Computed values

SevenNet-l3i5 (machine-learned potential) predicts that Hf₄Ta₄MnRu₇ in P4̄3m has a Hill shear modulus of 38.93 GPa, a modulus of elasticity (Hill average) of 110.4 GPa, a highest Γ-point phonon frequency of the simulation cell of 183.3 cm⁻¹, a ΔE_mix vs. Fm3̄m HfTaMn₂ and Fm3̄m HfTaRu₂ of -40.04 meV/atom, a Voigt-Reuss-Hill Poisson ratio ν_VRH of 0.418 and a polycrystalline longitudinal sound velocity of 4.447 km/s.
DFT-r2SCAN predicts that ZrGeO₄ in I4₁/amd has a Hill shear modulus of 90.42 GPa, a modulus of elasticity (Hill average) of 237.5 GPa, an elastic constant C11 of 372.6 GPa, an elastic constant C12 of 82.62 GPa, an elastic constant C13 of 145.4 GPa and an elastic constant C33 of 440.9 GPa.
MACE-MPA-0 (machine-learned potential) predicts that In₂Ga₃Al₃As₈ in R3m has a Hill shear modulus of 27.87 GPa, a modulus of elasticity (Hill average) of 73.00 GPa, an elastic constant C11 of 111.3 GPa, an elastic constant C12 of 45.54 GPa, an elastic constant C13 of 35.40 GPa and an elastic constant C33 of 120.3 GPa.
PET-OMat-S (machine-learned potential) gives CsCrVCl₆ in P312 a Hill shear modulus of 8.14 GPa, a modulus of elasticity (Hill average) of 21.32 GPa, an elastic constant C11 of 40.06 GPa, an elastic constant C12 of 15.13 GPa, an elastic constant C13 of 10.61 GPa and an elastic constant C33 of 23.45 GPa.
PET-OMat-S (machine-learned potential) predicts that YHfPt₄Ga₂ in P6̄m2 has a Hill shear modulus of 50.41 GPa, a modulus of elasticity (Hill average) of 135.8 GPa, an elastic constant C11 of 229.6 GPa, an elastic constant C12 of 131.7 GPa, an elastic constant C13 of 97.07 GPa and an elastic constant C33 of 219.1 GPa.
PET-MAD-S 1.6 (machine-learned potential) predicts that Cd₂Ir₂Al₃Sn in Cm has a Hill shear modulus of 36.78 GPa, a modulus of elasticity (Hill average) of 98.07 GPa, a highest Γ-point phonon frequency of the simulation cell of 332.8 cm⁻¹, a ΔE_mix vs. Cmcm CdIrSn₂ and Cmcm CdIrAl₂ of -4.311 meV/atom, a Voigt-Reuss-Hill Poisson ratio ν_VRH of 0.333 and a polycrystalline longitudinal sound velocity of 3.978 km/s.
PET-OMat-S (machine-learned potential) predicts that Sc₄BiTe₃ in I4/mmm has a Hill shear modulus of 25.65 GPa, a modulus of elasticity (Hill average) of 67.50 GPa, an elastic constant C11 of 142.7 GPa, an elastic constant C12 of 20.16 GPa, an elastic constant C13 of 20.44 GPa and an elastic constant C33 of 141.8 GPa.
PET-MAD-S 1.6 (machine-learned potential) gives Ca₂Ru₂BC in P4mm a Hill shear modulus of 33.04 GPa, a modulus of elasticity (Hill average) of 77.04 GPa, a ΔE_mix vs. P4/nmm CaRuB and P4/nmm CaRuC of -13.16 meV/atom, a Voigt-Reuss-Hill Poisson ratio ν_VRH of 0.166, a polycrystalline longitudinal sound velocity of 4.382 km/s and a polycrystalline shear wave velocity of 2.773 km/s.
vdW-DF-cx predicts that Ca3MgS2O2 in Cmmm has a Hill shear modulus of 53.30 GPa, a modulus of elasticity (Hill average) of 128.6 GPa, a Voigt-Reuss-Hill Poisson ratio ν_VRH of 0.207, a polycrystalline longitudinal sound velocity of 7.173 km/s, a polycrystalline shear wave velocity of 4.361 km/s and a θ_D from elastic constants of 549.1 K.
PET-OMat-S (machine-learned potential) gives RuRh₃ in I4/mmm a Hill shear modulus of 153.4 GPa, a modulus of elasticity (Hill average) of 384.2 GPa, an elastic constant C11 of 407.3 GPa, an elastic constant C12 of 183.9 GPa, an elastic constant C13 of 183.7 GPa and an elastic constant C33 of 405.6 GPa.
PET-MAD-S 1.6 (machine-learned potential) gives Sc₃Pd₂Zn in P4/mmm a Hill shear modulus of 39.06 GPa, a modulus of elasticity (Hill average) of 102.2 GPa, an elastic constant C11 of 132.9 GPa, an elastic constant C12 of 68.30 GPa, an elastic constant C13 of 67.76 GPa and an elastic constant C33 of 127.0 GPa.
MACE-MPA-0 (machine-learned potential) gives MgCu₂SiTe₂S₂ in Pmn2₁ a Hill shear modulus of 19.37 GPa, a modulus of elasticity (Hill average) of 51.84 GPa, a highest Γ-point phonon frequency of the simulation cell of 400.1 cm⁻¹, a ΔE_mix vs. Pmn21 MgCu₂SiS₄ and Pmn21 MgCu₂SiTe₄ of 40.58 meV/atom, a Voigt-Reuss-Hill Poisson ratio ν_VRH of 0.339 and a polycrystalline longitudinal sound velocity of 4.248 km/s.